First-principles data

With r2SCAN+rVV10, we obtain for trigonal CaCd2P2(0001)/hexagonal CdSe(10-10) a work per unit area to separate the interface into two free surfaces of 0.846 J m⁻², a shortest nearest-neighbor distance across the interface of 2.66 angstrom and an interface dipole potential step ΔV of -1.33 eV. Calculations on the a-SiO2/Pd3Ti interface with r2SCAN with HSE06 band edges (remark: a learned potential made the glass; doubtful) yield a p-type SBH of 4.81 eV. With r2SCAN+rVV10, we obtain for orthorhombic Sb2S3(100)/tetragonal MgF2(100) a work per unit area to separate the interface into two free surfaces of 0.198 J m⁻², a shortest nearest-neighbor distance across the interface of 2.82 angstrom and an interface dipole potential step ΔV of -0.710 eV. With DFT-r2SCAN, we obtain for the a-Sr0.7Zr0.3O1.3/GaN heterojunction (remark: a learned potential made the glass) a gate insulator density ρ_ins of 4.43 g cm⁻³ and an ion-clamped dielectric constant of the insulator of 3.36. With r2SCAN+rVV10, we obtain for P63/mmc Ti3Al(0001) on I4/mmm Ba2ZrS4(001) a shortest nearest-neighbor distance across the interface of 2.35 angstrom and an interface dipole potential step ΔV of 2.06 eV. Calculations on fcc Al(110)/cubic antiperovskite Ca3PN(110), fit 2 with r2SCAN+rVV10 (remark: this method failed a lab check: work of separation) yield a work per unit area to separate the interface into two free surfaces of 1.72 J m⁻². Calculations on P-3m1 CaI2(0001) on Pnma BaI2(001) with r2SCAN+rVV10 yield a work per unit area to separate the interface into two free surfaces of 0.149 J m⁻², a shortest nearest-neighbor distance across the interface of 3.72 angstrom and an interface dipole potential step ΔV of -0.265 eV. Calculations on I41/amd Mo2N(001) on I4/mmm Ba2HfS4(001) with r2SCAN+rVV10 yield a shortest nearest-neighbor distance across the interface of 2.57 angstrom and an interface dipole potential step ΔV of 1.03 eV. With r2SCAN+rVV10, we obtain for a bilayer with WTeS on top of TiNBr an E_bind of 13.7 meV/Å², an interlayer spacing of 3.40 angstrom and a potential step due to the interface dipole of 0.0605 eV. With HSE06 + SOC, we obtain for the Ge/Si0.5625Ge0.3125Sn0.125 heterojunction, pseudomorphic on Ge(001) a hole barrier from Ge into Si0.5625Ge0.3125Sn0.125 of 0.283 eV, a calculated energy gap of Ge of 0.716 eV and a calculated energy gap of Si0.5625Ge0.3125Sn0.125 of 0.767 eV. With r2SCAN+rVV10 with HSE06 band edges, we obtain for a bilayer with GaTe on top of GeH (remark: this method failed a lab check: barrier for holes) a hole barrier from GeH into GaTe of 0.521 eV. With DFT-r2SCAN, we obtain for the a-HfO2/Ir3Zr interface (remark: a learned potential made the glass; this method failed a lab check: effective work function on HfO₂) an eWF of 4.38 eV.